1. elementary step CH2CC* + * → CHCC* + H* on Cu(111): rev-vdW-DF2 (remark: this method missed its lab check) transition-state energy relative to the adsorbed reactant 1.43 eV
2. N2H4(ads) → 2 NH2(ads) on Ir(211): rev-vdW-DF2 (remark: this method missed its lab check) transition-state energy relative to the adsorbed reactant 0.19 eV, apparent activation energy relative to the gas-phase reactant -1.89 eV
3. surface decomposition of SiHCl* to SiCl* + H* on the Si termination of TaSi2(10-12): r²SCAN+rVV10//rev-vdW-DF2 (remark: the same calculation in rev-vdW-DF2 missed its lab check) transition-state energy relative to the adsorbed reactant 0.02 eV
4. reaction Cu(hfac)2* → Cu(hfac)* + hfac* on Al-terminated θ-CuAl2(001) precovered with 2.7 CH3 per nm², 1.83 nm² cell, hfac: hexafluoroacetylacetonate: RPBE//rev-vdW-DF2 (remark: the surface itself rearranges; it may split as it lands; the saddle has no imaginary mode on a rigid slab) transition-state energy relative to the adsorbed reactant 0.12 eV